Calculated properties

HSE06 run on manganese(II) metasilicate clinopyroxene (remark: in its own antiferromagnetic order) finished: net magnetic moment μ = 0.00 μ_B/atom
revPBE run on manganese selenophosphate (MnPSe3) [R-3, rhombohedral] (remark: it relaxed far from the starting structure; in its own antiferromagnetic order) finished: net magnetic moment μ = 0.00 μ_B/atom